crystal & space group & case & theory & remark & surface energy σ [J/m^2] \\
\hline
CdAs(001) slab & Pbca & 4.1-Å-thick slab & SevenNet-l3i5+D3(BJ) (machine-learned potential) & - & 0.55 \\
TiCo(110) slab & Pm$\bar{3}$m & 6.2-Å-thick slab & DFT (LDA) & doubtful: it includes the strain energy of another functional's geometry & 2.31 \\